Simulation summary

* Zr6ON (10-10) surface (R32, rhombohedral), Zr6ON-terminated, with Zr6ON beneath: r²SCAN tensile surface stress averaged over directions 1.8 N/m
* Sc4ZrO (100) surface (C2/c, monoclinic), terminated by half a layer of O, with Sc beneath: r²SCAN tensile surface stress averaged over directions -0.4 N/m
* NbPd2 (011) surface (Immm, orthorhombic), Pd-terminated, with Nb beneath: r²SCAN tensile surface stress averaged over directions 3.3 N/m
* IrTe2 (iridium ditelluride) (C2/m, monoclinic), (20-1) slab, Te-terminated, with Te and Ir beneath: r²SCAN tensile surface stress averaged over directions 0.9 N/m
* Zr2NbPd (100) surface (P4/mmm, tetragonal), terminated by half a layer of Zr, with NbPd beneath: r²SCAN tensile surface stress averaged over directions 1.3 N/m
* ErMn2Si2 (I4/mmm), (001) surface, ending in half a plane of Er over Si: r²SCAN tensile surface stress averaged over directions 0.5 N/m
* rhombohedral trinickel carbide (0001) surface, terminated by half a layer of C, with 3 Ni beneath: r²SCAN tensile surface stress averaged over directions 2.8 N/m
* V2Se (201) surface (C2/m, monoclinic), Se-terminated, with V and V beneath: r²SCAN tensile surface stress averaged over directions -0.2 N/m